(111) surface of aluminum, initially bare, with 3.6 hydrogen atoms added per square nanometer, recoil ejection of AlH from the surface, T = 0 K, supercell area 0.83 nm², one trajectory following a 3.645 eV outward normal recoil of the whole AlH species, with its Al atom 1.61 Å deeper than the topmost atom and 6 Al–Al bonds to the surface
functional: r2SCAN molecular dynamics
force pulling the AlH back (at 114.55 fs): 0.27 eV/Å